Calculated properties

Fe7Si (I4/mmm), (100) surface, 7.9 Å film | PET-OMat-S (machine-learned potential) | surface energy: 2.4 J/m²
C1 Cr1 Hf1 N1 (Cm, no. 8), neutral C vacancy, simulation box of 32 atoms | HSE06 (remark: doubtful: the moment doesn't fit the electron count, so bands are partly filled on this k-mesh) | net spin moment of the cell: 1 μB | largest spin moment on one atom: 3.125 μB
Pb6 S5 Te1 (010) (C2/m, no. 12), 12.8 Å thick film | r²SCAN | surface energy: 0.3 J/m²
Ba1 Ca1 Ge1 (Pnma, no. 62), Bi substitutional on Ca, 1/8 substitution | HSE06 | calculated gap between filled and empty levels: 0.000 eV
Mg2TiSiN4 (Pmn21), neutral Cu interstitial, 32-atom cell | r²SCAN | largest shift of a host atom: 0.201 Å
Cu2 Nb1 Zr3 (P4/mmm, no. 123) | optB88-vdW (remark: doubtful: the result may owe much to the strain of another method's geometry) | density of states within about 0.4 eV of the Fermi level: 1.178 states/eV per atom
Ag1 Cu4 U1 (F4̄3m, no. 216), Zr substitutional on U, 1/4 substitution | PBEsol (remark: not the ground state) | lattice constant a: 6.995 Å | mean distance from the doped site to its 16 nearest neighbours: 2.908 Å | change in volume per atom: -1.628 %
Ga1 Mn1 Ni1 Rh1 (110) (F4̄3m, no. 216), 6.2 Å thick film | HSE06 | net moment: 1.3 μB per atom
Sc2Se3 (P-31c), neutral O interstitial, 40-atom cell | r²SCAN | largest shift of a host atom: 1.537 Å
Hf2 In1 N1 Ti1 (P4/mmm, no. 123) | HSE06 | calculated gap between filled and empty levels: 0.000 eV
Al3 Ba1 Mg9 (C2/m, no. 12), Zn substitutional on Mg (10-fold site), 1/36 substitution | HSE06 | density of states within about 0.4 eV of the Fermi level: 0.357 states/eV per atom
Co1 Ti2 W1 (P4/mmm, no. 123), neutral Co vacancy, simulation box of 32 atoms | r²SCAN (remark: doubtful) | net spin moment of the cell: 1.367 μB